Simulation summary

optB88-vdW//rev-vdW-DF2 run on the reaction Ru(dmbd)(CO)3* → Ru(CH3C(CH)C(CH2)CH3)(CO)3* + H* on Ru(0001) precovered with 3.8 CO per nm², 1.59 nm² cell, dmbd: 2,3-dimethylbutadiene (remark: the same calculation in rev-vdW-DF2 missed its lab check on clean surfaces' barriers) finished: transition-state energy referenced to the vapour-phase reactant = -3.22 eV
HSE06 ΔSCF on r²SCAN+rVV10 geometries run on chlorinated α-Al2O3(0001), with 5.1 terminal Cl and 5.1 bridging OH per nm², C atom (in C9H24HfN3; bonded to 3 H and N; one of 3 alike) of the adsorbed product of the step O-H* + Hf(NEtMe)4 → O-Hf(NEtMe)3* + HNEtMe, coverage 0.73 per nm² (remark: not checked against measurements; the product may have lower forms) finished: core-level shift of C 1s, referenced to C bonded to 3 H and N in isolated Hf(NEtMe)4, mean of 4 such atoms = 1.40 eV
TASK run on dangling bond on a Si atom bonded to three N, with H added, near the interface of Si₃N₄ on GaN(11̄00), 4.5 Å into the amorphous Si3N4 from interface 1 (remark: one site in one model; one charge is only metastable; the glass itself may hold the carrier; a lower structure may be missing; the same calculation in HSE06 missed its lab check) finished: +1/0 CTL relative to the GaN VBM = 0.50 eV
r²SCAN+rVV10 run on dangling bond of Si3≡Si• type near the Si(001)/HfO₂ interface, 0.7 Å into the Si from interface 2, the lower (001) face of Si against HfO2, total charge 0, reaction: among the atoms of Si-H + HCl, a step that breaks Si-H, O-H and Hf-Cl and forms Si-Cl, Hf-Cl, Hf-H and H-H (remark: one path at one site in one model; a more direct path may be much lower; not checked against measurements) finished: barrier for the forward reaction = 1.49 eV, reverse reaction barrier = 1.64 eV
r²SCAN molecular dynamics run on bare Cu(111), one impact of a neutral 35 eV Ar atom, incident along the normal, aimed at a point 0.1 Å from the middle of the widest gap between the top atoms, on a line that passes 1.36 Å from Cu at the top and 1.47 Å from Cu at the top, slab at 0 K (remark: not checked against measurements; one trajectory, not a mean) finished: final number of broken substrate bonds = 0.00
r²SCAN-D4/SMD//B3LYP-D4 with 12 explicit outer waters run on reaction of [Ta(C₂O₄)(OH)₄]⁻ with C₂H₂O₄ in water to give [Ta(C₂O₄)₂(OH)₂(H₂O)]⁻ and H₂O, ligand, in any protonation state: oxalate (remark: not checked against measurements, and ωB97M-V/SMD's mean absolute error on binding constants is 2.5 log units) finished: log K value for the reaction at 25 °C = 3.7
HSE06 ΔSCF on r²SCAN geometries run on non-crystalline In-Zn oxide of metal composition In:Zn = 1:3, Zn atom (with a share of the trapped electrons; neighbours O at 1.92 and 1.94 Å; nearest metal Zn at 2.39 Å; 1.74 Å from the defect) at an O vacancy with one H 3.9 Å away (charge -1; as H on metal; the missing O was bonded to 1 In and 3 Zn; the metals nearest to the vacant site are Zn at 1.5 Å, Zn at 1.7 Å, Zn at 1.8 Å, Zn at 2.6 Å and Zn at 2.9 Å) (remark: not checked against measurements; a learned potential made the glass; metals trap two of the electrons, and in HSE06 such forms are almost never as stable as charge +1; without the cell's charged background, about 0.2 eV higher per unit of positive charge) finished: Zn 2p BE shift vs. mean Zn BE of the defect-free film = 0.47 eV
rev-vdW-DF2 run on bare InP(110), band of the antisymmetric C-H stretch of CH3 bonded to N (the lower in wavenumber of 2 such; one mode per cell) at the reacting site after the step SiMe3(NMe2) → SiMe3* + NMe2*, 1.5 nm² cell (remark: the product may have lower forms) finished: ⟨d⟩ of the stretching bonds = 1.114 angstrom
r²SCAN+rVV10 run on layered hexagonal (held flat) AlN with Ga on 16.7% of the cation sites and Gd on 16.7% of the cation sites, stress-free, one quasi-random Al32Ga8Gd8N48 cell finished: average Bader charge of Al = 2.50 e, average Bader charge of Ga = 1.64 e, average Bader charge of Gd = 1.86 e, average Bader charge of N = -2.25 e
rev-vdW-DF2 run on adsorbed CH₃CH₂CH₂CH₂ on Al-terminated Ni₂Al₃(101̄1) finished: d_min(C–Al), adsorbate C to surface Al = 2.03 angstrom, largest C-C bond length inside the adsorbate = 1.53 angstrom
LAK on r²SCAN geometries run on amorphous In2O3, In atom (bonded to 5 O at 2.05 to 2.23 Å), defect-free, quenched sample 7 (remark: such values missed their lab check, which had only other elements; a learned potential made the glass) finished: ¹¹⁵In NMR quadrupolar coupling parameter C_Q = 301 MHz
hybrid DFT (HSE06) run on ordered Hf₀.₅Zr₀.₅O₂ in Pc, complex of hydrogen in an interstitial position and titanium substituting for hafnium, polar orthorhombic phase, Hf and Zr in alternate (001) planes, charge -3, spin 1, about C1 symmetry, nucleus: O with 2 Zr at 2.12 to 2.19 Å, 1 Ti at 2.18 Å and 1 Hf at 2.19 Å, 2.18 Å from the atom with the most spin finished: isotropic part of the ¹⁷O hyperfine tensor = 2.41 MHz, axial component of the ¹⁷O hyperfine tensor, (A∥ − A_iso)/2 = 0.52 MHz, eQV_zz/h at the ¹⁷O nucleus = -1.29 MHz, quadrupolar asymmetry parameter ηQ = 0.43, N↑ − N↓ in the atom's Voronoi cell = 0.030 electrons, site-projected net spin of s character (PAW sphere) = -0.001 electrons
DFT (r2SCAN) run on amorphous Ga-Zn oxide (Ga:Zn = 1:5), O atom (bonded to 3 Zn; 3.14 Å from the defect) at an O vacancy (charge 0; the missing O was bonded to 1 Ga and 3 Zn; nearest metals Zn at 1.6 Å, Ga at 1.6 Å, Zn at 2.4 Å, Zn at 2.4 Å and Ga at 3.2 Å) (remark: not checked against measurements; a learned potential made the glass; with the core hole its sign may differ) finished: initial-state ΔBE(O 1s) vs. the O mean in the defect-free film = -0.61 eV, O 1s BE shift (initial state only, same atom, defective minus pristine) = -0.42 eV
ωB97M-V//ωB97X-D3(BJ) run on an intermediate of the gas-phase silylation Pt(CH3)2(cod) + SiH2Cl2 → Pt(SiHCl2)(CH3)(cod) + CH4, singlet, whose only reacting bonds are the old Pt-C and the new Pt-Si; cod: 1,5-cyclooctadiene (remark: not checked against measurements) finished: H(298 K) − ΣH(free reactants, 298 K) = -26.4 kJ/mol
r²SCAN+rVV10 run on a shorted capacitor of polar (Pca21) Hf0.5Zr0.5O2 (001) between O-ended RuO2(100) electrodes, 8 cation planes thick, ordered alloy, rutile RuO2 strained to fit the film, abrupt single-domain model, polarization counted from cubic fluorite, with 1/2 O removed and 1/2 F added for each outermost cation at its top interface, polarized toward the top interface, at the interface that the polarization points away from (remark: not checked against measurements; an electrode reconstructed; the film reconstructed here) finished: surface density of contacts between the film's O and the electrode's Ru = 7.6 per nm², length of the shortest contact between oxygen in the film and ruthenium in the electrode = 1.82 angstrom, average O(film)–Ru(electrode) contact distance = 1.92 angstrom, surface density of contacts between the film's Hf and the electrode's O = 6.3 per nm², length of the shortest contact between hafnium in the film and oxygen in the electrode = 2.11 angstrom, average Hf(film)–O(electrode) contact distance = 2.35 angstrom
RPBE//r²SCAN+rVV10 run on clean InAs (111)B substrate with the (2×2) surface structure, reaction Sb2(g) → Sb2* (adsorption of a growth species), 1.92 nm² cell (remark: not checked against measurements; a bond of the slab itself opens) finished: Ead (< 0 for a bound adsorbate) = -0.42 eV
HSE06 (partly with r²SCAN force constants) + T-matrix and Boltzmann transport run on β-gallium oxide, cerium substituting for gallium, octahedral Ga site, charge +1, no free-carrier scattering, averaged over directions (remark: the same calculation in r2SCAN missed its lab check on dopants that give free carriers; the defect's scattering is probably a little low) finished: critical defect density nc for a 10% loss of lattice thermal conductivity (LTC) at room temperature = 2.1e+19 cm⁻³, critical defect density nc for a 50% loss of lattice thermal conductivity (LTC) at room temperature = 4.5e+20 cm⁻³
r²SCAN+rVV10 run on freestanding polar orthorhombic (Pmn2_1) HfO₂ (101) slab with 6 cation layers, indexed on a 3.4 × 5.1 × 3.8 Å cell, with 1 H2O taken up on each face per 26 Å² cell, faces named by its polarization as cut (remark: not checked against measurements; the film left that phase as it relaxed, and what it became depends on the search; sensitive to the arrangement of H) finished: vacuum level step across the film (positive-polarization side minus negative-polarization side) = -0.33 eV
hybrid DFT (HSE06) run on interstitial oxygen near the interface between amorphous Hf₀.₅Zr₀.₅O₂ and the underlying amorphous SiO₂, 4.0 Å into the amorphous Hf0.5Zr0.5O2 from interface 1, bonded to 3 Hf + 1 O at charge +2, bonded to 1 Hf + 1 Si at charge -2, Fermi level at the VBM of amorphous Hf0.5Zr0.5O2, against O2 molecules (remark: one site in one model; the defect moves or rebonds away from this site; not checked against measurements) finished: formation energy (q = 0) = 1.08 eV
DFT (r2SCAN) run on trinickel aluminide in Pm3̄m, iodine in an interstitial position, another low site, I takes a site of Al and pushes that atom out, I next to 12 Ni, one Al atom moved from its own site to a site of Ni, host Ni displaced off the lattice sites, 0.04 Å from the nearest ideal Al site (remark: run without spin, though r2SCAN would give the crystal moments) finished: minimum I-Ni distance = 2.43 angstrom, separation between the iodine atom and the closest vacant nickel lattice site = 4.3 angstrom
DFT (r2SCAN) run on sp²-bonded a-BN with one extra Ge atom, charge 0, mean over cells' lowest sites (remark: this method missed its lab check; the glass is a bond-switching model; the guest binds to a flaw of the glass in some cells) finished: minimum interatomic distance to Ge = 2.01 angstrom
r²SCAN+rVV10 run on a shorted capacitor of tetragonal (P4mm) PbZr0.5Ti0.5O3 (001) between Ni-ended NiAl(001) electrodes, 17 cation planes thick, ending in (Zr,Ti)O2, ordered alloy, CsCl-type NiAl strained to fit the film, abrupt single-domain model (remark: the same calculation in HSE06 missed its lab check; carriers spilled into the film in r2SCAN+rVV10, so barriers and fields reflect a pinned band edge, not the interface) finished: φBn at the interface where P points from the electrode into the film = 1.30 eV, electron barrier height for polarization directed toward the interface = -0.11 eV, hole Schottky barrier height with polarization pointing away from the interface = 1.53 eV, hole Schottky barrier height with polarization pointing toward the interface = 2.93 eV
DD-r²SCAN run on gallium phosphide, antimony substituting for gallium, net spin 0 μB at charge +2 and 1 μB at charge +1 (remark: such values missed their lab check) finished: vertical emission energy for radiative electron capture at charge state +2 = 1.05 eV, vertical photoionisation energy for electron release from charge state +1 = 1.60 eV, photon energy of vertical emission on hole capture at charge +1, if radiative = 0.75 eV, vertical optical transition energy for hole ionization at q = +2 = 1.31 eV
ωB97X-D3(BJ) run on the transition state of the gas-phase protolysis InCl3 + HBr → InBrCl2 + HCl, singlet path finished: forming H–Cl bond length = 1.66 angstrom, forming-bond H-Cl Mayer BO = 0.38